When MoNi5 (space group P-62m, no. 189) is calculated with EAM (force field) (remark: without LO-TO splitting), the highest optical phonon frequency at Γ is 293 cm⁻¹.

We ran DFT-PBEsol on Sc5PtAg4 (space group P4/mmm) (remark: without LO-TO splitting) and found that its highest optical phonon frequency at Γ is 263 cm⁻¹.